Calculated properties

Task: estimate the DFT-r2SCAN result for Fr2CuAgSO3 (Cm) (remark: doubtful: the cell and its end members may not have kept one structure).
Answer: ΔE_mix vs. Amm2 Fr2CuAgO4 and Amm2 Fr2CuAgS4 48.46 meV per atom